First-principles data

According to HSE06 with spin–orbit coupling, holes in Sr4BiNTe (space group I4mm) has a thermopower S with 1e+18 carriers/cm³ at 300 K of 383 μV K⁻¹, a thermopower S with 1e+19 carriers/cm³ at 300 K of 198 μV K⁻¹, a thermopower S with 1e+20 carriers/cm³ at 300 K of 74 μV K⁻¹ and a thermopower S with 1e+21 carriers/cm³ at 300 K of 22 μV K⁻¹.

At the r2SCAN meta-GGA level, Cu2GaAlSe2S2 (space group C2) (at 300 K) shows a median phonon mean free path for heat conduction of 160 nm, a median group velocity of heat-carrying phonons of 2.6 km s⁻¹ and a median τ of heat-carrying phonons of 53 ps.

According to r²SCAN with spin–orbit coupling, electrons in HgZnS2 (space group Pmn21) has a thermopower S with 1e+18 carriers/cm³ at 600 K of -318 μV K⁻¹, a thermopower S with 1e+19 carriers/cm³ at 600 K of -144 μV K⁻¹ and a thermopower S with 1e+20 carriers/cm³ at 600 K of -48 μV K⁻¹.

According to r²SCAN with spin–orbit coupling, the zirconium palladium arsenide Zr3Pd4As4 (space group Pm) (remark: The undoped crystal's own electrons and holes change the coefficient by 10 μV/K or more up to 10²⁰ per cm³ at 300 K, up to 10²¹ at 600 K and up to 10²¹ at 900 K, and the second set's often at heavier doping and lower temperature too. Those values, of which some even have their sign reversed, hang on the overlap, and on giving electrons and holes the same relaxation time. r2SCAN can close a real gap. HSE06 gives these bands no gap) has a S_undoped(300 K) with DOS scattering of 2 μV K⁻¹, a S_undoped(600 K) with DOS scattering of 8 μV K⁻¹ and a S_undoped(900 K) with DOS scattering of 16 μV K⁻¹.

At the r2SCAN meta-GGA level, the calcium palladium telluride CaPdTe (space group P63/mmc) (remark: has imaginary modes; may be too low, without LO-TO splitting) shows a highest phonon frequency ω_max of 226 cm-1.

At the r2SCAN meta-GGA level, CoCr2Se3S (space group Cm) (at 300 K) shows a 50% quantile of the κL-weighted phonon frequency distribution for a 100 nm grain size of 71 cm-1 and a 90% quantile of the κL-weighted phonon frequency distribution for a 100 nm grain size of 144 cm-1.

At the HSE06 with spin–orbit coupling level, hole transport in La4TiO4Se4 (space group C2/m) shows a thermopower S with 1e+18 carriers/cm³ at 900 K of 725 μV K⁻¹, a thermopower S with 1e+19 carriers/cm³ at 900 K of 543 μV K⁻¹, a thermopower S with 1e+20 carriers/cm³ at 900 K of 345 μV K⁻¹ and a thermopower S with 1e+21 carriers/cm³ at 900 K of 151 μV K⁻¹.

According to r2SCAN meta-GGA, the magnesium cadmium zinc sulfide MgCdZn2S4 (space group I-42m) has a hull distance of 25 meV per atom, a cohesive energy per atom of 3.28 eV atom⁻¹ and a density of 3.79 g/cm^3.

At the r2SCAN meta-GGA level, TiV2C2 (space group Immm) (remark: without LO-TO splitting) shows a highest phonon wavenumber at q = 0 (without LO–TO splitting) of 694 cm-1.

According to r2SCAN meta-GGA, Bi2OS2 (space group Cmc21) (at 300 K) has a median speed of heat-carrying phonons along the lowest-κ direction of 1.4 km s⁻¹ and a median lifetime of heat-carrying phonons along the direction of lowest thermal conductivity of 13 ps.

According to r²SCAN with spin–orbit coupling, hole transport in half-Heusler LiInGe (remark: The undoped crystal's own electrons and holes change the coefficient by 10 μV/K or more up to 10¹⁸ per cm³ at 300 K, up to 10¹⁹ at 600 K and up to 10²⁰ at 900 K, and the second set's often at heavier doping and lower temperature too. Those values, of which some even have their sign reversed, hang on the gap, and on giving electrons and holes the same relaxation time. r2SCAN can close a real gap) has a maximum PF/τ at 300 K with a Seebeck coefficient of at least 100 μV/K in magnitude of 7.3 ×10¹⁰ W/(m K² s).

According to r2SCAN meta-GGA, ordered Mg0.5Cd0.5Se (space group P-4m2) has a temperature derivative of the energy gap at 300 K of -0.60 meV/K, a band gap ZPR of -102 meV, a vibrational correction to the energy gap at 300 K including zero-point motion of -232 meV, an Eg(300 K) − Eg(0 K) of -130 meV and a ⟨ε∞⟩ of 5.20.